Computed values

compound & system & theory & remark & result \\
\hline
(0001) surface of α-quartz (SiO2) with 9.7 geminal silanol groups per nm² & C atom (in C3H9Si; bonded to 3 H and Si; one of 3 alike) of the adsorbed product of the step O-H* + SiMe3(NMe2) → O-SiMe3* + HNMe2, surface coverage 0.70 nm⁻² & r2SCAN ΔSCF on r2SCAN+rVV10 geometries & not checked against measurements; the product may have lower forms & core-level C 1s binding-energy shift (relative to C bonded to 3 H and Si in gaseous SiMe3(NMe2)) -0.07 eV; initial-state part of the C 1s shift (relative to C bonded to 3 H and Si in gaseous SiMe3(NMe2)) 0.54 eV; final-state (screening) part of the C 1s shift (relative to C bonded to 3 H and Si in gaseous SiMe3(NMe2)) -0.61 eV \\
bare Mo(110) & C atom (in C4H9S; bonded to 3 H and C) of reacted BuSH (split into C4H9S (on Mo) and H (on Mo)), coverage 0.89 per nm² & RPBE ΔSCF on r2SCAN+rVV10 geometries & not checked against measurements; other products may be lower; the hole is probably overscreened in this small cell & core-level C 1s binding-energy shift (relative to C bonded to 3 H and C in gaseous BuSH, after adding the adsorbate-free surface's work function) -1.33 eV \\